Q: What does r2SCAN give for tetragonal GaPt₃La₂Ge₄ (P4̄m2)?
A: The mean Bader charge (La) is 1.62 e, the mean Bader charge (Pt) is -1.24 e, the mean Bader charge (Ga) is 0.11 e and the mean Bader charge (Ge) is 0.09 e.

Q: What does HSE06 give for CsAuP2S7 (C2/c)?
A: The calculated band gap is 2.41 eV.

Q: What does r2SCAN+rVV10 give for orthorhombic HgCaNa₂Sb₂ (Pmc2₁)?
A: The electron mass (along a) is 0.080 m_e, the electron mass (along c) is 0.11 m_e and the electron mass (along b) is 0.24 m_e.

Q: What does r2SCAN+rVV10 give for triclinic C₁₀H₁₆Br₂N₂O₂S (P1̄)?
A: The mean Bader basin volume (C) is 7.7 Å³, the mean Bader basin volume (H) is 5.7 Å³, the mean Bader basin volume (O) is 17.4 Å³, the mean Bader basin volume (N) is 10.7 Å³, the mean Bader basin volume (S) is 18.0 Å³ and the mean Bader basin volume (Br) is 39.6 Å³.

Task: estimate the r2SCAN+rVV10 result for rhombohedral Ra₂PBr (R3̄m).
Answer: electron density of states mass 1.1 m_e, effective density of conduction states at 300 K 3.1e+19 per cm³, distance to the next conduction band 1.94 eV, hole mass 6.6 m_e, hole density of states mass 14 m_e and effective density of valence states at 300 K 1.3e+21 per cm³

Task: estimate the r2SCAN+U result for marokite (Mn₂CaO₄).
Answer: mean Bader charge (Ca) 1.58 e, mean Bader charge (Mn) 1.78 e and mean Bader charge (O) -1.29 e

Q: What does r2SCAN give for monoclinic Pt₂Zr₂Hf₃ (C2/m)?
A: The mean Bader charge (Hf) is 0.94 e, the mean Bader charge (Zr) is 1.09 e and the mean Bader charge (Pt) is -2.50 e.

Task: estimate the r2SCAN result for monoclinic Ag₂Mg₃Sc₂ (C2/m).
Answer: mean Bader charge (Sc) 1.44 e, mean Bader charge (Mg) 0.67 e and mean Bader charge (Ag) -2.45 e

Q: What does r2SCAN give for tetragonal Ga₆Zn₂Ca (P4/mmm)?
A: The field gradient Vzz (Ca) is 1.26 ×10²¹ V/m², the field gradient's asymmetry (Ca) is 0.00, the quadrupole coupling size (Ca) is 1.24 MHz, the highest NQR line (Ca) is 0.266 MHz, the field gradient Vzz (Zn) is -3.26 ×10²¹ V/m² and the field gradient's asymmetry (Zn) is 0.00.

Q: What does r2SCAN+rVV10 give for monoclinic Bi₂Sc₄SbAs (P2/m)?
A: The states at the Fermi level per eV per atom of its element (As 4p) is 0.055.

Task: estimate the r2SCAN result for tetragonal AlFeRu₂ (P4/mmm).
Answer: field gradient Vzz (Ru) 3.84 ×10²¹ V/m², field gradient's asymmetry (Ru) 0.92, quadrupole coupling size (Ru) 42.8 MHz, highest NQR line (Ru) 11.5 MHz, field gradient Vzz (Fe) 0.16 ×10²¹ V/m² and field gradient's asymmetry (Fe) 0.00

Q: What does r2SCAN give for orthorhombic copper magnesium tin selenide (Pmn2₁)?
A: The mean Bader basin volume (Cu) is 15.6 Å³, the mean Bader basin volume (Mg) is 7.0 Å³, the mean Bader basin volume (Sn) is 21.8 Å³ and the mean Bader basin volume (Se) is 33.1 Å³.

Task: estimate the r2SCAN result for hexagonal Sn₃PdNi₂La₃ (P6̄2m).
Answer: mean Bader basin volume (La) 22.5 Å³, mean Bader basin volume (Ni) 20.0 Å³, mean Bader basin volume (Pd) 21.1 Å³ and mean Bader basin volume (Sn) 25.6 Å³

Task: estimate the r2SCAN result for monoclinic Ca₂V₂O₉ (C2/c).
Answer: largest spin moment within a sphere 0.57 μB

Q: What does r2SCAN+rVV10 give for monoclinic Al₂Rb₃P₃ (P2₁/m)?
A: The energy above hull is 0.0 meV/atom, the cohesive energy is 3.30 eV/atom and the density is 3.11 g/cm³.

Q: What does r2SCAN+rVV10 give for orthorhombic HfMnSr₂Se₅ (Cmc2₁)?
A: The electron effective mass is 0.49 electron masses.